Simulation summary

Crystal & System & Theory & Remark & net Ir gain per ALD cycle at a substrate temperature of 200 °C [atoms/nm²] & net Ir gain per ALD cycle at a substrate temperature of 400 °C [atoms/nm²] \\
\hline
Ir deposition on an Ir(111) substrate by thermal ALD with sequential exposures to Ir(CH₂CHCH₂)(CO)₃ and then H₂O & doses: 10 Pa for 2 s then 100 Pa for 10 s, with 5 s purges & a mean-field microkinetic model on r²SCAN+rVV10//rev-vdW-DF2 (worse than guessing on published processes) & this model missed its lab check; the model has no sink for the precursor's carbon, so any that stays limits growth; unlimited, CVD-like growth from an endless supply of gas, with solid C favoured & 110 & 220 \\